Within MACE-MPA-0 (machine-learned potential), ZnCu₂CrN in P4/mmm, no. 123 (-1.5% biaxial strain in the (001) plane) is found to have an E(ε) − E(0) of 3.250 meV/atom and a direction-averaged in-plane stress σip (positive for tension) of -3.070 GPa.

Within SCAN+rVV10, rock-salt cadmium sulfide in Fm3̄m, no. 225 (+1.2% biaxial strain in the (111) plane) is found to have an E(ε) − E(0) of 1.801 meV/atom and a direction-averaged in-plane stress σip (positive for tension) of 1.630 GPa.

Within PET-OMat-S (machine-learned potential), AgCd2AlSe4 in Cm (-1.5% uniaxial strain along [100]) is found to have an E(ε) − E(0) of 0.843 meV/atom and a σ (uniaxial, tension positive) of -0.630 GPa.

Within PET-OMat-S (machine-learned potential), a nanosheet of Sn₂TiSe₆ (+2% biaxial strain in its plane) is found to have an E(ε) − E(0) of 6.702 meV/atom and an average in-plane stress σ2D (+ tensile, − compressive) of 1.226 N/m.

Within MACE-MPA-0 (machine-learned potential), Mn4Co8SnPb3 in Pm-3m (+1.6% uniaxial strain along [001], other dimensions held) is found to have an E(ε) − E(0) of 2.235 meV/atom and a σ (uniaxial, tension positive) of 3.091 GPa.

Within MACE-MPA-0 (machine-learned potential), Ga₂TeSe in Ima2, no. 46 (+3% biaxial strain in the (001) plane, other dimensions held) is found to have an E(ε) − E(0) of 10.44 meV/atom and a direction-averaged in-plane stress σip (positive for tension) of 1.895 GPa.

PdCo₄ in I4/mmm, no. 139 (-1.5% biaxial strain in the (100) plane) was studied in PET-OMat-S (machine-learned potential), where its E(ε) − E(0) equals 5.463 meV/atom and its direction-averaged in-plane stress σip (positive for tension) equals -4.971 GPa.

Within SevenNet-l3i5 (machine-learned potential), HgTa2O6 in P42/mnm (+3% biaxial strain in the (001) plane, other dimensions held) is found to have an E(ε) − E(0) of 26.48 meV/atom and a direction-averaged in-plane stress σip (positive for tension) of 9.923 GPa.

Within r²SCAN, β-molybdenum monoboride (+1.6% uniaxial strain along [010], other dimensions held) is found to have an E(ε) − E(0) of 4.335 meV/atom and a σ (uniaxial, tension positive) of 8.080 GPa.

Within r2SCAN+D3(BJ), silicon diselenide in P3̄m1, no. 164 (-1% uniaxial strain along [11-20]) is found to have an E(ε) − E(0) of 1.145 meV/atom and a σ (uniaxial, tension positive) of -1.690 GPa.

Within EAM (force field), AlAg₂ in Pmmn, no. 59 (-1% biaxial strain in the (001) plane) is found to have an E(ε) − E(0) of 1.663 meV/atom and a direction-averaged in-plane stress σip (positive for tension) of -1.612 GPa.

ZrSeTe in C2/m (+1.6% uniaxial strain along [010]) was studied in r2SCAN+D3(BJ), where its E(ε) − E(0) equals 1.792 meV/atom and its σ (uniaxial, tension positive) equals 1.322 GPa.

Within rVV10, MoTiNbS₆ in P3m1, no. 156 (-2% biaxial strain in the (0001) plane) is found to have an E(ε) − E(0) of 11.27 meV/atom and a direction-averaged in-plane stress σip (positive for tension) of -4.790 GPa.

lanthanum stannate in Fd3̄m, no. 227 (+3% uniaxial strain along [110]) was studied in r²SCAN, where its E(ε) − E(0) equals 8.157 meV/atom and its σ (uniaxial, tension positive) equals 6.299 GPa.

LiLa2NbO6 in P21/c (-1.2% biaxial strain in the (001) plane) was studied in GGA-PBEsol, where its E(ε) − E(0) equals 1.982 meV/atom and its direction-averaged in-plane stress σip (positive for tension) equals -2.050 GPa.

Within SevenNet-0 (machine-learned potential), Rh₃Zr₂Hf in Immm, no. 71 (-1.5% biaxial strain in the (001) plane) is found to have an E(ε) − E(0) of 3.544 meV/atom and a direction-averaged in-plane stress σip (positive for tension) of -2.067 GPa.